Simulation summary

| Crystal | Case | Method | Remark | Defect-induced shift of the same atom's O K-edge onset [eV] | O K-edge absorption centroid shift relative to the same atom without the defect [eV] |
|---|---|---|---|---|---|
| a-InGaZnO₄ model prepared by cooling at 3 K/ps | O atom (neighbours Ga at 1.87 Å (which has 4 O), Ga at 1.91 Å (5 O), Zn at 2.15 Å (4 O), Zn at 2.24 Å (3 O); 3.17 Å from the defect) at an O vacancy (charge 0; the missing O was bonded to 1 Ga and 3 Zn; nearest metals Ga at 1.6 Å, Zn at 1.8 Å, Zn at 1.8 Å, Zn at 3.1 Å and Ga at 3.4 Å) | r2SCAN with a full core hole | such values missed their lab check; a learned potential made the glass | 0.02 | -0.01 |